Computed values

Nb3V2N5 [Amm2, No. 38], (100) biaxial strain, ε = +1%
functional: PET-OMat-S (machine-learned potential)
strain-induced change in total energy: 4.421 meV atom⁻¹
average in-plane stress (σ_xx + σ_yy)/2 (tensile > 0): 6.761 GPa

NaSbSeTe, ultrathin sheet, uniaxial strain of +2.4% parallel to the shortest primitive vector, no Poisson relaxation
functional: SevenNet-l3i5 (machine-learned potential)
strain-induced change in total energy: 2.563 meV atom⁻¹
uniaxial stress (tension positive): 1.411 N/m

Ba2ZrTiO6 [P4/mmm, No. 123], -0.8% uniaxial deformation along [001]
functional: PET-OMAD-S (machine-learned potential)
strain-induced change in total energy: 0.730 meV atom⁻¹
uniaxial stress σ (positive in tension): -2.161 GPa

ScNbC2 [R-3m, No. 166], (0001) biaxial strain, ε = +1%
functional: vdW-DF-C09
remark: doubtful: it includes the strain energy of another functional's geometry
strain-induced change in total energy: 8.115 meV atom⁻¹

CdZn3O4 [Pm], -1.5% biaxial strain in the (001) plane
functional: BLYP
strain-induced change in total energy: 3.032 meV atom⁻¹
average in-plane stress (σ_xx + σ_yy)/2 (tensile > 0): -2.337 GPa

ordered SnS1.25Se0.75 [Cm, No. 8], +0.8% uniaxial deformation along [100]
functional: GGA-PBEsol
strain-induced change in total energy: 0.285 meV atom⁻¹
uniaxial stress σ (positive in tension): 0.502 GPa

MgZn2O3 [P3m1, No. 156], (0001) biaxial strain, ε = +1.5%
functional: GGA-PBE
strain-induced change in total energy: 3.396 meV atom⁻¹
average in-plane stress (σ_xx + σ_yy)/2 (tensile > 0): 2.923 GPa

Pt2NCl [P-4m2, No. 115], (001) biaxial strain, ε = +1.6%
functional: GGA-PBEsol
strain-induced change in total energy: 3.294 meV atom⁻¹
average in-plane stress (σ_xx + σ_yy)/2 (tensile > 0): 2.237 GPa

cadmoselite (CdSe), +1.6% equibiaxial strain in (11-20), other strain components zero
functional: PBE+D3(BJ)
strain-induced change in total energy: 5.004 meV atom⁻¹
average in-plane stress (σ_xx + σ_yy)/2 (tensile > 0): 1.674 GPa

Ti3Ta3Al2C4 [P3m1, No. 156], (10-10) biaxial strain, ε = -1%
functional: MACE-MPA-0 (machine-learned potential)
strain-induced change in total energy: 3.467 meV atom⁻¹
average in-plane stress (σ_xx + σ_yy)/2 (tensile > 0): -4.438 GPa

Pd6AlBi [P4/mmm, No. 123], uniaxial [001] strain of -1.5%, laterally clamped
functional: PET-MAD-S 1.6 (machine-learned potential)
strain-induced change in total energy: 2.151 meV atom⁻¹
uniaxial stress σ (positive in tension): -2.944 GPa

KCuH3 [I4/mcm, No. 140], +1.2% uniaxial deformation along [110]
functional: GGA-PBEsol
remark: doubtful: the cells may differ in a second way, such as a distortion that only some of them made, so their differences needn't come from the stated change
strain-induced change in total energy: -0.319 meV atom⁻¹
uniaxial stress σ (positive in tension): -0.100 GPa

Cd3SSe2 [R3, No. 146], (0001) biaxial strain, ε = +2%
functional: PET-OMAD-S (machine-learned potential)
strain-induced change in total energy: 5.633 meV atom⁻¹
average in-plane stress (σ_xx + σ_yy)/2 (tensile > 0): 1.655 GPa

ordered In0.5Ga0.5N [P3m1, No. 156], +0.5% uniaxial deformation along [0001]
functional: GGA-PBE
strain-induced change in total energy: 0.236 meV atom⁻¹
uniaxial stress σ (positive in tension): 1.219 GPa

KMgScN2 [P-4m2, No. 115], +1.6% uniaxial deformation along [001]
functional: AM05
strain-induced change in total energy: 1.098 meV atom⁻¹
uniaxial stress σ (positive in tension): 1.107 GPa

ordered Sn0.1Si0.4Ge0.5 [Cm, No. 8], -2% uniaxial deformation along [001]
functional: r²SCAN
strain-induced change in total energy: 4.841 meV atom⁻¹
uniaxial stress σ (positive in tension): -3.305 GPa

Hf2ZrTiO8 [C222, No. 21], +3.6% equibiaxial strain in (001), other strain components zero
functional: GGA-PBEsol
strain-induced change in total energy: 38.91 meV atom⁻¹
average in-plane stress (σ_xx + σ_yy)/2 (tensile > 0): 12.36 GPa

marcasite-type OsP2 [Pnnm], +1% uniaxial strain along [100]
functional: GGA-PBEsol
strain-induced change in total energy: 1.572 meV atom⁻¹
uniaxial stress σ (positive in tension): 3.497 GPa

HgZnS2 [P63mc], +0.8% uniaxial strain along [11-20]
functional: r²SCAN
strain-induced change in total energy: 0.262 meV atom⁻¹
uniaxial stress σ (positive in tension): 0.464 GPa

InGaSeTe [Fmmm, No. 69], (001) biaxial strain, ε = +0.75%
functional: r²SCAN
strain-induced change in total energy: 0.494 meV atom⁻¹
average in-plane stress (σ_xx + σ_yy)/2 (tensile > 0): 0.431 GPa

HfNb2CN2 [P3m1], +6.75% shear strain between [1-100] and [0001]
functional: MACE-MPA-0 (machine-learned potential)
strain-induced change in total energy: 28.74 meV atom⁻¹
shearing stress: 12.21 GPa

chalcopyrite AgGaS2 [I-42d], +1% biaxial strain in the (001) plane
functional: GGA-PBE
strain-induced change in total energy: 0.781 meV atom⁻¹
average in-plane stress (σ_xx + σ_yy)/2 (tensile > 0): 0.590 GPa

RuCo [C2/m, No. 12], +1.5% uniaxial deformation along [010]
functional: MACE-MPA-0 (machine-learned potential)
strain-induced change in total energy: 2.616 meV atom⁻¹
uniaxial stress σ (positive in tension): 4.436 GPa

stannite Cu2CdSnS4 [I-42m], -2.4% biaxial strain in the (001) plane
functional: PBE+D3
strain-induced change in total energy: 5.657 meV atom⁻¹
average in-plane stress (σ_xx + σ_yy)/2 (tensile > 0): -1.827 GPa

KRbAu2O4 [Amm2, No. 38], (001) biaxial strain, ε = -3%
functional: GGA-PBEsol
strain-induced change in total energy: 11.14 meV atom⁻¹
average in-plane stress (σ_xx + σ_yy)/2 (tensile > 0): -2.727 GPa

ordered Hf0.25Ti0.75O2 [C2/m, No. 12], +0.75% uniaxial deformation along [001]
functional: PET-OMat-S+D3(BJ) (machine-learned potential)
strain-induced change in total energy: 0.268 meV atom⁻¹
uniaxial stress σ (positive in tension): 1.089 GPa

CdI2, ultrathin sheet, in-plane strain: +0.8%, biaxial
functional: MS2
strain-induced change in total energy: 0.653 meV atom⁻¹
average in-plane stress (tensile positive): 0.282 N/m

AlN, strained +2.25% in shear between [0001] and [1-100]
functional: AM05
strain-induced change in total energy: 1.867 meV atom⁻¹
shearing stress: 2.537 GPa

Ga8P3As2Sb3 [Pm, No. 6], (100) biaxial strain, ε = +1.2%
functional: LDA
strain-induced change in total energy: 3.153 meV atom⁻¹
average in-plane stress (σ_xx + σ_yy)/2 (tensile > 0): 1.739 GPa

Sr2ZrRuO6 [I4/m, No. 87], (001) biaxial strain, ε = +3%
functional: MACE-MPA-0 (machine-learned potential)
strain-induced change in total energy: 18.89 meV atom⁻¹
average in-plane stress (σ_xx + σ_yy)/2 (tensile > 0): 7.294 GPa

ScGaAlN3 [Imm2, No. 44], (001) biaxial strain, ε = +1%
functional: PET-MAD-S 1.6+D3(BJ) (machine-learned potential)
strain-induced change in total energy: 3.309 meV atom⁻¹
average in-plane stress (σ_xx + σ_yy)/2 (tensile > 0): 5.412 GPa

ordered Ba0.5Sr0.5O [R-3m, No. 166], (11-20) biaxial strain, ε = -1.2%
functional: rigid-ion Morse (force field)
strain-induced change in total energy: 2.009 meV atom⁻¹
average in-plane stress (σ_xx + σ_yy)/2 (tensile > 0): -1.465 GPa